First-principles data

Pd5AgAu12 in #12 by r2SCAN -> ⟨q_Bader⟩(Pd) 0.07 e, ⟨q_Bader⟩(Ag) 0.30 e, ⟨q_Bader⟩(Au) -0.05 e
Y5Pt2Bi in #140 by r2SCAN -> ⟨q_Bader⟩(Y) 1.48 e, ⟨q_Bader⟩(Pt) -2.57 e, ⟨q_Bader⟩(Bi) -2.09 e
BaMoO3(SeO3) in #14 by r2SCAN -> ⟨q_Bader⟩(Ba) 1.71 e, ⟨q_Bader⟩(Mo) 2.77 e, ⟨q_Bader⟩(Se) 2.10 e, ⟨q_Bader⟩(O) -1.10 e
Ta4Mo in I4/m by r2SCAN -> ⟨q_Bader⟩(Ta) 0.16 e, ⟨q_Bader⟩(Mo) -0.65 e
HgGaAlS4 in #82 by r2SCAN -> ⟨q_Bader⟩(Hg) 0.61 e, ⟨q_Bader⟩(Ga) 1.33 e, ⟨q_Bader⟩(Al) 2.34 e, ⟨q_Bader⟩(S) -1.07 e
Fe2Sb3Se in Pm by r2SCAN -> ⟨q_Bader⟩(Fe) 0.25 e, ⟨q_Bader⟩(Sb) 0.04 e, ⟨q_Bader⟩(Se) -0.61 e
ScAsSe in I4/mmm by r2SCAN -> ⟨q_Bader⟩(Sc) 1.73 e, ⟨q_Bader⟩(As) -0.53 e, ⟨q_Bader⟩(Se) -1.20 e
La8CoMn7O24 in #221 by r2SCAN+U -> ⟨q_Bader⟩(La) 2.17 e, ⟨q_Bader⟩(Co) 1.37 e, ⟨q_Bader⟩(Mn) 1.82 e, ⟨q_Bader⟩(O) -1.31 e
LaCuH4 in #11 by r2SCAN -> ⟨q_Bader⟩(La) 1.78 e, ⟨q_Bader⟩(Cu) 0.25 e, ⟨q_Bader⟩(H) -0.51 e
AgGa6Al in P-1 by r2SCAN -> ⟨q_Bader⟩(Ag) -0.37 e, ⟨q_Bader⟩(Ga) -0.12 e, ⟨q_Bader⟩(Al) 1.06 e
La2CuZn in Fm-3m by r2SCAN -> ⟨q_Bader⟩(La) 1.18 e, ⟨q_Bader⟩(Cu) -1.20 e, ⟨q_Bader⟩(Zn) -1.15 e
SrMgSi2 in #62 by r2SCAN -> ⟨q_Bader⟩(Sr) 1.31 e, ⟨q_Bader⟩(Mg) 1.52 e, ⟨q_Bader⟩(Si) -1.42 e
SrCdP4O12 in #14 by r2SCAN -> ⟨q_Bader⟩(Sr) 1.73 e, ⟨q_Bader⟩(Cd) 1.49 e, ⟨q_Bader⟩(P) 3.88 e, ⟨q_Bader⟩(O) -1.56 e
Zr3RhPd2Zn3 in #189 by r2SCAN -> ⟨q_Bader⟩(Zr) 1.59 e, ⟨q_Bader⟩(Rh) -1.10 e, ⟨q_Bader⟩(Pd) -1.53 e, ⟨q_Bader⟩(Zn) -0.21 e
Li2ZnF4 in #12 by r2SCAN -> ⟨q_Bader⟩(Li) 0.91 e, ⟨q_Bader⟩(Zn) 1.51 e, ⟨q_Bader⟩(F) -0.83 e
ZrAgAuZn in #216 by r2SCAN -> ⟨q_Bader⟩(Zr) 1.62 e, ⟨q_Bader⟩(Ag) -0.28 e, ⟨q_Bader⟩(Au) -1.17 e, ⟨q_Bader⟩(Zn) -0.16 e
LaCoPdGe2 in #119 by r2SCAN -> ⟨q_Bader⟩(La) 1.56 e, ⟨q_Bader⟩(Co) -0.02 e, ⟨q_Bader⟩(Pd) -0.72 e, ⟨q_Bader⟩(Ge) -0.41 e
HfTaMo in I4mm by r2SCAN -> ⟨q_Bader⟩(Hf) 0.98 e, ⟨q_Bader⟩(Ta) -0.04 e, ⟨q_Bader⟩(Mo) -0.93 e
TiPdZn in #129 by r2SCAN -> ⟨q_Bader⟩(Ti) 0.87 e, ⟨q_Bader⟩(Pd) -1.06 e, ⟨q_Bader⟩(Zn) 0.23 e
CeZrGe2O8 in #119 by r2SCAN -> ⟨q_Bader⟩(Ce) 2.51 e, ⟨q_Bader⟩(Zr) 2.77 e, ⟨q_Bader⟩(Ge) 2.47 e, ⟨q_Bader⟩(O) -1.28 e
Na2YAcSe4 in P2/m by r2SCAN+rVV10 -> ⟨q_Bader⟩(Na) 0.86 e, ⟨q_Bader⟩(Y) 1.98 e, ⟨q_Bader⟩(Ac) 1.97 e, ⟨q_Bader⟩(Se) -1.42 e
In5Se5Br in #31 by r2SCAN+rVV10 -> ⟨q_Bader⟩(In) 0.98 e, ⟨q_Bader⟩(Se) -0.85 e, ⟨q_Bader⟩(Br) -0.67 e
C14H11FN2O3 in #9 by r2SCAN+rVV10 -> ⟨q_Bader⟩(C) 0.27 e, ⟨q_Bader⟩(H) 0.13 e, ⟨q_Bader⟩(O) -1.18 e, ⟨q_Bader⟩(N) -0.53 e, ⟨q_Bader⟩(F) -0.69 e
Sc3GeN in #63 by r2SCAN -> ⟨q_Bader⟩(Sc) 1.43 e, ⟨q_Bader⟩(Ge) -2.08 e, ⟨q_Bader⟩(N) -2.03 e
BaRhNbO6 in #5 by r2SCAN -> ⟨q_Bader⟩(Ba) 1.70 e, ⟨q_Bader⟩(Rh) 1.82 e, ⟨q_Bader⟩(Nb) 2.81 e, ⟨q_Bader⟩(O) -1.06 e
La4P3 in I-43d by r2SCAN+rVV10 -> ⟨q_Bader⟩(La) 1.37 e, ⟨q_Bader⟩(P) -1.83 e
TmRuSi in #62 by r2SCAN -> ⟨q_Bader⟩(Tm) 1.56 e, ⟨q_Bader⟩(Ru) -1.28 e, ⟨q_Bader⟩(Si) -0.28 e
Hf4RhAg in #123 by r2SCAN -> ⟨q_Bader⟩(Hf) 0.70 e, ⟨q_Bader⟩(Rh) -1.68 e, ⟨q_Bader⟩(Ag) -1.14 e
monoclinic Cu2O(SeO3) by r2SCAN -> ⟨q_Bader⟩(Cu) 1.19 e, ⟨q_Bader⟩(Se) 2.07 e, ⟨q_Bader⟩(O) -1.11 e
CsFeO4 in Pnma by r2SCAN+U -> ⟨q_Bader⟩(Cs) 0.94 e, ⟨q_Bader⟩(Fe) 1.89 e, ⟨q_Bader⟩(O) -0.71 e
BaMnAgP in P4/nmm by r2SCAN -> ⟨q_Bader⟩(Ba) 1.26 e, ⟨q_Bader⟩(Mn) 0.77 e, ⟨q_Bader⟩(Ag) -0.46 e, ⟨q_Bader⟩(P) -1.57 e
C18H28FeN14O2Se2 in #2 by r2SCAN+rVV10 -> ⟨q_Bader⟩(Fe) 1.35 e, ⟨q_Bader⟩(C) 0.63 e, ⟨q_Bader⟩(O) -1.23 e, ⟨q_Bader⟩(N) -1.03 e, ⟨q_Bader⟩(H) 0.16 e, ⟨q_Bader⟩(Se) -0.07 e